[rev-vdW-DF2] the reaction HCHO* → CH2* + O* on Rh(111) precovered with 1.9 (Cp) per nm², 1.57 nm² cell (remark: not checked against measurements): energy of reaction with all species adsorbed separately = -0.25 eV
[optB88-vdW//rev-vdW-DF2] reaction Si2H6* → 2 SiH3* on Ir(111) precovered with 2.5 Me-amd per nm², 1.61 nm² cell, Me-amd: N,N'-dimethylacetamidinate (remark: not checked against measurements; it may split as it lands; a bond is so stretched that an adsorbate may be little more than its pieces): energy of reaction with all species adsorbed separately = -3.30 eV
[optB88-vdW//rev-vdW-DF2] elementary step CH3CH2I* → CH3CHI* + H* on F-covered Ru(0001) with 11.8 preadsorbed F atoms per nm², 1.02 nm² cell (remark: not checked against measurements): energy of reaction with all species adsorbed separately = 1.69 eV
[r2SCAN+rVV10//rev-vdW-DF2] conversion of Al(N(CH3)2)Cl(ad) to AlCl(ad) + N(CH3)2(ad) on the mixed Al/Ru termination of RuAl(110) (remark: this method puts whole depositions too far uphill; the slab's lower magnetic state isn't used): energy of reaction with all species adsorbed separately = 0.29 eV
[RPBE//r2SCAN+rVV10] (101) face of α-cristobalite (SiO2) bearing 4.9 single silanols (≡Si–OH) per square nanometre, reaction In-O-H* + TiCl4 → In-O-TiCl3* + HCl (next cycle's ligand exchange; following O-H* + InMe3 → O-InMe2* + CH4 and then O-InMe2* + H2O → O-InMe(OH)* + CH4 and then O-InMe(OH)* + H2O → O-In(OH)2* + CH4; the grafted In is bonded to one O and one OH of the surface), 1.63 nm² cell (remark: not checked against measurements; other bonds change too; the starting surface has a lower form): energy of the separated products relative to the separated reactants = -0.19 eV, ΔE (separated reactants → adsorbed products, before desorption) = -0.14 eV, desorption energy of the gaseous byproduct = -0.05 eV
[RPBE//rev-vdW-DF2] the reaction Hf(CH3)2(Cp)* → Hf(CH3)2* + (Cp)* on Si-terminated HfSi(210) (axes b < c < a) (remark: this method puts whole depositions too far uphill): energy of reaction with all species adsorbed separately = 0.76 eV
[HSE06-D3(BJ)//r2SCAN+rVV10] silicon (100) surface in the 2×1 reconstruction with one hydrogen atom at each end of every dimer, etch step F2(g) → F (on a further Si and a further Si) + F (on the site's neighbour Si), with the surface's Si-Si parted (the first reaction of F2 near the Si-Si back bond of (*Si)2(*SiH)SiH; biaxially strained by -2%), 1.14 nm² cell (remark: not checked against measurements): ΔE (separated reactants → product) = -5.19 eV